Computed values

Task: estimate the LAK result for a neutral Ir vacancy (site 2 of 2) in WTiIr2O8 in Cmm2 (24-atom cell).
Answer: mean density of states in a window of roughly ±0.4 eV centred on E_F 0.351 states/eV per atom

Q: What does AM05 give for monoclinic RhPt₂Cu₂Ni₃ in C2/m, No. 12?
A: The mean density of states in a window of roughly ±0.4 eV centred on E_F is 1.460 states/eV per atom.

Task: estimate the vdW-DF-C09 result for an iridium atom occupying a cobalt lattice site (Ir_Co) in cubic NbRuCo₄ in F-43m, No. 216 (1 in 16).
Answer: mean density of states in a window of roughly ±0.4 eV centred on E_F 1.463 states/eV per atom, spin polarisation in the vicinity of the Fermi level -34.52 %, total spin moment per cell 20.32 Bohr magnetons and highest spin moment of any atom 1.276 Bohr magnetons

Q: What does DFT-r2SCAN give for a gold atom occupying a mercury lattice site (Au_Hg) (10-fold site) in monoclinic Ba₃Hg₁₀In in C2/m, No. 12 (1 in 20)?
A: The mean density of states in a window of roughly ±0.4 eV centred on E_F is 0.495 states/eV per atom.

Task: estimate the DFT-PBEsol result for neutral antisite copper on the iridium sublattice (Cu_Ir) (next to 12 Ir) in tetragonal Ir₃Cu in P4/mmm, No. 123 (32-atom cell).
Answer: mean density of states in a window of roughly ±0.4 eV centred on E_F 0.872 states/eV per atom

Task: estimate the DFT-r2SCAN result for a neutral N interstitial in BaYCo4P4 in P4/mmm (40-atom cell) (remark: doubtful: the cells may be in different spin or electronic states, so their differences needn't come from the stated change).
Answer: mean density of states in a window of roughly ±0.4 eV centred on E_F 0.513 states/eV per atom

Task: estimate the DFT-PBEsol result for an indium atom occupying a silver lattice site (In_Ag) in orthorhombic Au₂Ag in Fddd, No. 70 (1 in 8).
Answer: mean density of states in a window of roughly ±0.4 eV centred on E_F 0.283 states/eV per atom

Q: What does DFT (LDA) give for tetragonal Y₂SnS in I4₁/amd, No. 141?
A: The mean density of states in a window of roughly ±0.4 eV centred on E_F is 0.300 states/eV per atom.

Q: What does DFT-PBEsol give for a gallium atom occupying an indium lattice site (Ga_In) (site 3 of 5) in monoclinic Au₄In₅Sn₃ in Cm, No. 8 (1 in 15)?
A: The mean density of states in a window of roughly ±0.4 eV centred on E_F is 0.346 states/eV per atom.

Q: What does DFT-r2SCAN give for neutral antisite manganese on the tungsten sublattice (Mn_W) in triclinic MnWO₄ (manganese(II) tungstate) in P-1, No. 2 (36-atom cell)?
A: The mean density of states in a window of roughly ±0.4 eV centred on E_F is 0.100 states/eV per atom, the spin polarisation in the vicinity of the Fermi level is -18.91 %, the total spin moment per cell is 3.018 Bohr magnetons and the highest spin moment of any atom is 4.357 Bohr magnetons.

Q: What does r2SCAN+SOC give for a neutral interstitial helium atom (Heᵢ) in tetragonal CaAg₅In in I-4m2, No. 119 (28-atom cell)?
A: The mean density of states in a window of roughly ±0.4 eV centred on E_F is 0.346 states/eV per atom.

Q: What does vdW-DF-cx give for Zr5Pt in Cmmm?
A: The mean density of states in a window of roughly ±0.4 eV centred on E_F is 1.153 states/eV per atom.

Task: estimate the DFT-PBEsol result for In substituting for Ge in Ti5GeSb2 in C2/c (1 in 4).
Answer: mean density of states in a window of roughly ±0.4 eV centred on E_F 0.903 states/eV per atom

Q: What does DFT-HSE06 give for Sn substituting for Al in Mn2AlB2 MAB phase in Cmmm (1 in 5)?
A: The mean density of states in a window of roughly ±0.4 eV centred on E_F is 0.267 states/eV per atom, the spin polarisation in the vicinity of the Fermi level is -54.11 %, the total spin moment per cell is 25.86 Bohr magnetons and the highest spin moment of any atom is 2.763 Bohr magnetons.

Q: What does DFT (LDA) give for an antimony atom occupying a germanium lattice site (Sb_Ge) (site 2 of 3) in orthorhombic Sn₃Ge₅ in Fmm2, No. 42 (1 in 20)?
A: The mean density of states in a window of roughly ±0.4 eV centred on E_F is 0.149 states/eV per atom.

Task: estimate the DFT-r2SCAN result for tetragonal Sc₃ZnGa₂ in P4/mmm, No. 123.
Answer: mean density of states in a window of roughly ±0.4 eV centred on E_F 0.518 states/eV per atom

Q: What does r2SCAN+rVV10 give for rock-salt NbC in Fm-3m?
A: The mean density of states in a window of roughly ±0.4 eV centred on E_F is 0.366 states/eV per atom.

Q: What does GFN1-xTB (tight binding) give for a neutral vacancy on the silicon sublattice (V_Si) (site 10 of 12) in rhombohedral Si₆C in R3m, No. 160 (42-atom cell)?
A: The mean density of states in a window of roughly ±0.4 eV centred on E_F is 0.262 states/eV per atom.

Q: What does DFT-PBEsol give for a neutral interstitial oxygen atom (Oᵢ) in tetragonal Ag₂CuSnS₄ in I-4, No. 82 (32-atom cell)?
A: The mean density of states in a window of roughly ±0.4 eV centred on E_F is 0.500 states/eV per atom.

Q: What does DFT-r2SCAN give for monoclinic HfZrIr₆Ge₈ in Cm, No. 8?
A: The mean density of states in a window of roughly ±0.4 eV centred on E_F is 0.427 states/eV per atom and the ΔE_mix vs. Pm ZrIr₃Ge₄ and Pm HfIr₃Ge₄ is 0.173 meV per atom.

Task: estimate the DFT-r2SCAN result for Mg substituting for Ag in Au5Ag in P4/mmm (1 in 4).
Answer: mean density of states in a window of roughly ±0.4 eV centred on E_F 0.278 states/eV per atom

Task: estimate the DFT-HSE06 result for a phosphorus atom occupying a tellurium lattice site (P_Te) (8-fold site) in orthorhombic Y₇Co₂Te₂ in Imm2, No. 44 (1 in 6).
Answer: mean density of states in a window of roughly ±0.4 eV centred on E_F 0.635 states/eV per atom

Task: estimate the DFT-r2SCAN result for a neutral P-on-Au antisite in La2Pd3AuP4 in P-4m2 (40-atom cell).
Answer: mean density of states in a window of roughly ±0.4 eV centred on E_F 0.337 states/eV per atom

Q: What does r2SCAN+rVV10 give for a neutral vacancy on the yttrium sublattice (V_Y) in rhombohedral Y₂Rh₃Cu in R-3m, No. 166 (24-atom cell) (remark: doubtful: the average over energy may be far from the value at the Fermi level itself, and can even change the other way)?
A: The mean density of states in a window of roughly ±0.4 eV centred on E_F is 0.713 states/eV per atom.